First-principles data

Calculations on C15 HfZn2 (Fd-3m) with DFT (PBEsol) yield a lowest optical phonon frequency at Γ (imaginary shown as negative) of 91.31 cm-1. Calculations on BaPbZrHfO6 (Pmm2) with SevenNet-l3i5 (machine-learned potential) yield a lowest optical phonon frequency at Γ (imaginary shown as negative) of -51.52 cm-1. Calculations on anti-CdCl2-type dicesium oxide ((0001) plane strained biaxially by -1.2%) with DFT (PBEsol) yield a lowest optical phonon frequency at Γ (imaginary shown as negative) of 49.67 cm-1, a mean electronic dielectric constant ε_∞ of 4.659 and a directionally averaged long-wavelength refractive index of 2.159. With PET-MAD-S 1.6 (machine-learned potential), we obtain for B20 cobalt monosilicide (under biaxial strain of -3% in the (001) plane, other dimensions fixed) a lowest optical phonon frequency at Γ (imaginary shown as negative) of 216.1 cm-1. With DFT (PBEsol), we obtain for trigonal trimagnesium diarsenide a lowest optical phonon frequency at Γ (imaginary shown as negative) of 109.2 cm-1. Calculations on Y2ZrO5 (C2/c) with MACE-MPA-0+D3(BJ) (machine-learned potential) yield a lowest optical phonon frequency at Γ (imaginary shown as negative) of 89.85 cm-1. With r2SCAN meta-GGA, we obtain for K4CdAsP (R3m) a lowest optical phonon frequency at Γ (imaginary shown as negative) of 44.44 cm-1. Calculations on Ga5InP6 (P3m1) with PET-OMat-S (machine-learned potential) yield a lowest optical phonon frequency at Γ (imaginary shown as negative) of 43.04 cm-1. With SevenNet-l3i5+D3(BJ) (machine-learned potential), we obtain for tetradymite-type Sb2SeTe2 ((0001) plane strained biaxially by +1%) a lowest optical phonon frequency at Γ (imaginary shown as negative) of 42.82 cm-1. Calculations on ordered Cs0.5K0.5Br (P-3m1) ((0001) plane strained biaxially by +1.5%) with DFT (PBEsol) yield a lowest optical phonon frequency at Γ (imaginary shown as negative) of 50.34 cm-1 and a mean electronic dielectric constant ε_∞ of 2.637. Calculations on YAgTi2O6 (Pmn21) with SevenNet-0 (machine-learned potential) yield a lowest optical phonon frequency at Γ (imaginary shown as negative) of 61.80 cm-1. Calculations on Ba2ScTaO6 (P4/mmm) (+1.5% strain along [100], no Poisson relaxation) with DFT (PBEsol) yield a lowest optical phonon frequency at Γ (imaginary shown as negative) of -140.1 cm-1. With PET-MAD-S 1.6 (machine-learned potential), we obtain for NbP (niobium monophosphide) (I41md) a lowest optical phonon frequency at Γ (imaginary shown as negative) of 177.1 cm-1. In experiments on MgSe (phase not stated), the refractive index is 2.42 (at 589 nm). In experiments on MgSe (rock salt, Fm-3m), the electronic permittivity is 5.9. Calculations on wurtzite magnesium selenide (P63mc) with DFT (PBE) yield a lowest optical phonon frequency at Γ (imaginary shown as negative) of 57.53 cm-1, a mean electronic dielectric constant ε_∞ of 4.658, a directionally averaged long-wavelength refractive index of 2.158 and an optical anisotropy Δn (n_e − n_o) of 0.027. With r2SCAN meta-GGA, we obtain for ordered In0.5Ga0.5As (P3m1) ((0001) plane strained biaxially by -1.6%) a lowest optical phonon frequency at Γ (imaginary shown as negative) of 36.87 cm-1. Calculations on ordered AlAs0.5Sb0.5 (P-4m2) (uniaxially strained by -1% along [110]) with DFT (PBEsol) yield a lowest optical phonon frequency at Γ (imaginary shown as negative) of 73.27 cm-1. Calculations on RuNiAl2 (P4/mmm) ((001) plane strained biaxially by -1.6%) with DFT (PBEsol) yield a lowest optical phonon frequency at Γ (imaginary shown as negative) of 175.8 cm-1. With SevenNet-l3i5 (machine-learned potential), we obtain for Li2Sn2O5 (Ccc2) a lowest optical phonon frequency at Γ (imaginary shown as negative) of 57.43 cm-1. Calculations on ordered HgSe0.5Te0.5 (P3m1) with DFT (PBEsol) yield a lowest optical phonon frequency at Γ (imaginary shown as negative) of 27.49 cm-1. Calculations on a freestanding sheet of GaSBr (both in-plane lattice constants changed by +0.5%) with PET-MAD-S 1.6 (machine-learned potential) yield a lowest optical phonon frequency at Γ (imaginary shown as negative) of 43.20 cm-1. Calculations on MoSi2-type AlAu2 with EAM (force field) yield a lowest optical phonon frequency at Γ (imaginary shown as negative) of 95.28 cm-1. Calculations on ordered Cd0.5Hg0.5Se0.5Te0.5 (P3m1) with DFT (PBE) yield a lowest optical phonon frequency at Γ (imaginary shown as negative) of 22.91 cm-1. Calculations on TiMoN2 (C2/m) with PET-MAD-S 1.6 (machine-learned potential) yield a lowest optical phonon frequency at Γ (imaginary shown as negative) of -214.9 cm-1. Calculations on ordered Si0.5Ge0.5 (P3m1) ((0001) plane strained biaxially by +1.2%) with GFN1-xTB (tight binding) yield a lowest optical phonon frequency at Γ (imaginary shown as negative) of 57.32 cm-1.